When the dissociation of aqueous [Au(C2H4NO2)(H2O)] into H⁺ and [Au(C2H4NO2)(OH)]⁻ (ligand, in any protonation state: glycinate) is calculated with LC-ωPBE-D3(BJ)/SMD//B3LYP-D4 with no outer waters and a literature proton hydration energy (remark: the same calculation in ωB97M-V/SMD missed its lab check; the method's mean absolute error on like measurements is 4.1 log units), the negative base-10 logarithm of the acid dissociation constant at 25 °C is 7.1.
When interstitial O in amorphous In-Ga oxide (In:Ga = 3:1) is calculated with HISS (remark: a learned potential made the glass; not checked against measurements; it may sooner change its charge at most sites; a lower hop is often missed), the standard deviation over sites of the lowest single-hop barrier (charge 0, the O-O bond passes to another pair of O) is 0.19 eV.
When one impact of a neutral 75 eV Ar atom on (2×1)-reconstructed silicon (100) surface with one fluorine atom bonded to each dimer atom (at normal incidence, aiming point 0.1 Å from the highest-lying atom (F), impact line 0.11 Å from F 1.5 Å higher than the top and 0.60 Å from Si at the top, slab temperature 0 K) is calculated with r2SCAN molecular dynamics (remark: one trajectory, not a mean), the distance of closest approach between the projectile and any F atom is 1.13 Å, the distance of closest approach between the projectile and any Si atom is 2.31 Å, the maximum recoil energy of any Si target atom is 27.56 eV and the maximum recoil energy of any F target atom is 39.34 eV.
We ran r2SCAN on Nb-site La in NbC [Fm-3m] (chemical potentials bounded by the elemental phases or spontaneous vacancy formation, competing compounds not considered) (remark: not checked against measurements; may not be converged with the cell's size) and found that its dissolution energy of La from bulk La (Nb-rich) is 2.70 eV and its dissolution energy of La from bulk La (C-rich) is 2.64 eV.
When an O atom (bonded to H and C, and to Ti of the surface; donating an H bond to O) of intact adsorbed iPrOH on bare TiO2 anatase (101) surface (surface coverage 0.86 nm⁻²) is calculated with PBEsol ΔSCF on r2SCAN+rVV10 geometries (remark: not checked against measurements), the O 1s core-level shift (CLS) vs. O bonded to H and C in gas-phase iPrOH is 0.05 eV.
We ran r2SCAN on an O atom (bonded to 1 In and 2 Ga; 3.64 Å from the defect) at interstitial H (charge +1; as a hydroxyl; nearest metals Ga at 2.4 Å, In at 2.6 Å, Ga at 3.1 Å, Ga at 3.2 Å and In at 3.2 Å) in amorphous In-Ga oxide (In:Ga = 1:2) (remark: such values missed their lab check; a learned potential made the glass; includes a lasting rearrangement of the glass) and found that its ¹⁷O quadrupole coupling C_Q (eQV_zz/h) is 4.98 MHz and its asymmetry ηQ of the quadrupole coupling tensor is 0.39.
We ran r2SCAN on an In atom (with a share of the trapped electrons; neighbours O at 2.14, 2.15, 2.19 and 2.23 Å; nearest metal In at 2.87 Å; 2.23 Å from the defect) at an O vacancy (charge 0; the missing O was bonded to 3 In and 1 Zn; nearest metals In at 1.9 Å, In at 2.2 Å, Zn at 2.5 Å, In at 2.6 Å and Ga at 3.2 Å) in non-crystalline In–Ga–Zn oxide with [In]:[Ga]:[Zn] = 4:1:1 (remark: not checked against measurements; a learned potential made the glass; with the core hole its sign may differ) and found that its initial-state chemical shift of the In 1s binding energy from its mean in the defect-free film is 0.19 eV and its initial-state In 1s core-level shift (CLS) from the same atom's binding energy in the pristine structure is -0.06 eV.
We ran RPBE ΔSCF on r2SCAN+rVV10 geometries on an O atom (in C3NiO3; bonded to C) of the adsorbed product of the step Ni(CO)4 → Ni(CO)3* + CO* on adsorbate-free W (110) facet (surface coverage 0.88 nm⁻²) (remark: its lab check passed, but had no case like this; the product may have lower forms; a charge-transfer final state, so the main line may lie higher) and found that its binding energy of the O 1s photoemission line (zero at the Fermi level, calibrated using one measured line) is 532.61 eV.
We ran r2SCAN on an O atom (bonded to 3 In and 1 Zn; 3.77 Å from the defect) at interstitial H (charge +1; as a hydroxyl; nearest metals Ga at 2.5 Å, Zn at 2.6 Å, Ga at 2.7 Å, In at 2.7 Å and In at 2.8 Å) in non-crystalline In–Ga–Zn oxide with [In]:[Ga]:[Zn] = 1:1:2 (remark: such values missed their lab check; a learned potential made the glass; includes a lasting rearrangement of the glass) and found that its ¹⁷O quadrupole coupling C_Q (eQV_zz/h) is -2.26 MHz and its asymmetry ηQ of the quadrupole coupling tensor is 0.58.
We ran PBEsol on the band of the Si-O stretch of O bonded to Hf and Si (mixed with the Hf-O stretch of O bonded to Hf and Si; one mode per cell) at the reacting site before the step O-HfCl3* + H2 → O-HfHCl2* + HCl (earlier: HfCl4 binds at O-H and loses Cl as HCl) on α-cristobalite SiO2(101) with 4.9 single silanols per nm² (1.6 nm² cell) and found that its average length of the stretching bonds is 1.629 Å.
We ran harmonic transition-state theory on RPBE//rev-vdW-DF2 on the reaction SiH3CH3* → SiH2CH3* + H* on Si-terminated IrSi(011) (axes b < a < c) precovered with 2.5 CH2CHCH2 per nm² (cell cross-section 1.57 nm^2) and found that its log10 of the site-normalized backward rate constant in s⁻¹ at unit coverages, 300 °C is -4.8.
When a Ga atom (neighbours O at 1.81, 1.86, 1.94 and 2.18 Å; H at 1.68 Å; nearest metal Ga at 2.95 Å; 1.68 Å from the defect) at an O vacancy holding two H (charge +2; as one H on metal and a hydroxyl; the missing O was bonded to 3 Ga; nearest metals Ga at 1.9 Å, Ga at 2.0 Å, Ga at 2.1 Å, Zn at 3.0 Å and Ga at 3.1 Å) in amorphous Ga-Zn oxide (Ga:Zn = 5:1) is calculated with r2SCAN (remark: such values missed their lab check; a learned potential made the glass), the ⁷¹Ga quadrupolar coupling constant C_Q is -26.1 MHz and the asymmetry ηQ of the quadrupole coupling tensor is 0.22.